PET-MAD-S 1.6 (machine-learned potential) gives Pd5Al2 (C2/c) a Hill-averaged shear modulus G$_H$ of 28.56 GPa, a modulus of elasticity (Hill average) of 80.22 GPa, a Poisson's ratio (Voigt–Reuss–Hill average) of 0.405, a speed of sound (longitudinal, polycrystalline) of 4.333 km s⁻¹, a S-wave velocity of the polycrystalline material of 1.736 km s⁻¹ and a Debye temperature from elastic wave velocities of 239.1 K. BEEF-vdW predicts that the (11-20) surface of CsLiZrF6 (P312) (5.5 Å film) has an IP of 9.26 eV. TM predicts that Ti8TaWCo6 (I4/mmm) (remark: doubtful: it includes the strain energy of another functional's geometry) has an enthalpy of formation of -0.25 eV/atom. optB86b-vdW predicts that a neutral P vacancy in K4AgAuP2 (C2/m) (32-atom cell) (remark: doubtful: the moment doesn't fit the electron count, so bands are partly filled on this k-mesh) has a calculated width of the largest electronic gap close to E$_F$ of 0.829 eV and a calculated electronic gap between occupied and empty levels of 0.000 eV.